First-principles data

Within MACE-MPA-0 (machine-learned potential), Co₃Pt₄Ni₂ (#12) is found to have a shear modulus (Hill average) of 98.27 GPa, a Young's modulus (Hill average) of 258.5 GPa, a Poisson's ratio (Hill average) of 0.315, a longitudinal speed of sound in a polycrystal of 4.939 km/s, a transverse speed of sound in a polycrystal of 2.565 km/s and an elastic Debye temperature of 361.0 K.

Co₂AgAl (#156) was studied in PET-OMat-S (machine-learned potential), where its shear modulus (Hill average) equals 48.39 GPa, its Young's modulus (Hill average) equals 129.9 GPa, its elastic constant C11 equals 198.7 GPa, its elastic constant C12 equals 117.8 GPa, its elastic constant C13 equals 93.41 GPa and its elastic constant C33 equals 227.6 GPa.

Within PET-OMat-S (machine-learned potential), WIr5Al4 (P4/mmm) is found to have a shear modulus (Hill average) of 134.4 GPa, a Young's modulus (Hill average) of 341.5 GPa, an elastic constant C11 of 462.8 GPa, an elastic constant C12 of 114.9 GPa, an elastic constant C13 of 185.8 GPa and an elastic constant C33 of 338.0 GPa.

Sc5RhAg4 (P4/mmm) was studied in DFT-PBEsol, where its shear modulus (Hill average) equals 32.38 GPa, its Young's modulus (Hill average) equals 87.82 GPa, its elastic constant C11 equals 124.9 GPa, its elastic constant C12 equals 93.49 GPa, its elastic constant C13 equals 86.54 GPa and its elastic constant C33 equals 131.0 GPa.

MgZnTe₂ (#31) was studied in DFT-PBEsol, where its shear modulus (Hill average) equals 16.35 GPa, its Young's modulus (Hill average) equals 43.49 GPa, its Poisson's ratio (Hill average) equals 0.330, its longitudinal speed of sound in a polycrystal equals 3.713 km/s, its transverse speed of sound in a polycrystal equals 1.869 km/s and its elastic Debye temperature equals 199.5 K.

Mg₃BePo₄ (#215) was studied in DFT-HSE06, where its shear modulus (Hill average) equals 14.64 GPa, its Young's modulus (Hill average) equals 38.67 GPa, its energy of mixing from BePo and MgPo in the F-43m structure equals 35.65 meV/atom, its Poisson's ratio (Hill average) equals 0.321, its longitudinal speed of sound in a polycrystal equals 3.126 km/s and its transverse speed of sound in a polycrystal equals 1.605 km/s.

Ga4Al3InAs4Sb4 (Cm) was studied in PET-OMAD-S (machine-learned potential), where its shear modulus (Hill average) equals 23.95 GPa, its Young's modulus (Hill average) equals 61.71 GPa, its highest zone-centre vibration of the computed cell equals 368.9 cm⁻¹, its energy of mixing from GaAlAsSb and GaInAsSb in the P2/m structure equals 0.998 meV/atom, its Poisson's ratio (Hill average) equals 0.288 and its Vickers hardness (empirical estimate) equals 3.616 GPa.

Sc₂PN (#123) was studied in PET-OMat-S (machine-learned potential), where its shear modulus (Hill average) equals 77.23 GPa, its Young's modulus (Hill average) equals 192.9 GPa, its energy of mixing from ScN and ScP in the Fm-3m structure equals 396.1 meV/atom, its Poisson's ratio (Hill average) equals 0.249, its longitudinal speed of sound in a polycrystal equals 7.984 km/s and its transverse speed of sound in a polycrystal equals 4.614 km/s.

Mo₃WRu₁₀Cu₂ (#44) was studied in PET-OMAD-S (machine-learned potential), where its shear modulus (Hill average) equals 126.6 GPa, its Young's modulus (Hill average) equals 330.9 GPa, its highest zone-centre vibration of the computed cell equals 262.8 cm⁻¹, its energy of mixing from W2Ru5Cu and Mo2Ru5Cu in the Amm2 structure equals 0.279 meV/atom, its Poisson's ratio (Hill average) equals 0.307 and its longitudinal speed of sound in a polycrystal equals 6.074 km/s.

Within PET-MAD-S 1.6 (machine-learned potential), HgBi₂ (#164) is found to have a shear modulus (Hill average) of 11.35 GPa, a Young's modulus (Hill average) of 29.51 GPa, an elastic constant C11 of 53.17 GPa, an elastic constant C12 of 16.26 GPa, an elastic constant C13 of 17.55 GPa and an elastic constant C33 of 25.74 GPa.

Within PET-OMat-S (machine-learned potential), Mn₂AuN (#166) is found to have a shear modulus (Hill average) of 60.44 GPa, a Young's modulus (Hill average) of 159.0 GPa, an elastic constant C11 of 244.2 GPa, an elastic constant C12 of 116.3 GPa, an elastic constant C13 of 98.74 GPa and an elastic constant C33 of 190.8 GPa.

LaPtNi₂Pd₂ (#65) was studied in MACE-MPA-0 (machine-learned potential), where its shear modulus (Hill average) equals 56.05 GPa, its Young's modulus (Hill average) equals 147.1 GPa, its energy of mixing from LaPtPd4 and LaPtNi4 in the Cmmm structure equals 20.85 meV/atom, its Poisson's ratio (Hill average) equals 0.312, its longitudinal speed of sound in a polycrystal equals 4.403 km/s and its transverse speed of sound in a polycrystal equals 2.301 km/s.